clean GaAs(001)-c(4×4)β, strained by +3.0% in its plane, neutral In atom on Ga's site, 1.35 nm² surface cell
functional: HSE06-D3(BJ)//r2SCAN+rVV10
remark: r2SCAN+rVV10 missed its lab check
segregation energy from the ninth atomic layer to the third atomic layer (negative if favourable): -0.26 eV
segregation energy from the ninth atomic layer to the fifth atomic layer (negative if favourable): -0.05 eV
segregation energy from the ninth atomic layer to the seventh atomic layer (negative if favourable): -0.06 eV

α-cristobalite SiO2(101) with a single-silanol density of 4.9 nm⁻², reaction O-B(NMe2)2* + H2O → O-B(NMe2)(OH)* + HNMe2 (co-reactant's ligand exchange; following O-H* + B(NMe2)3 → O-B(NMe2)2* + HNMe2; the grafted B is bonded to one O of the surface), 1.63 nm² supercell
functional: transition-state theory on RPBE//r2SCAN+rVV10
remark: r2SCAN+rVV10 missed its lab check on barriers; a lower path may exist
log10 of the rate constant of crossing the barrier in s⁻¹ (from the adsorbed state, 300 °C): 4.7
log10 of the rate constant of crossing the barrier in s⁻¹ (from the adsorbed state, 400 °C): 5.8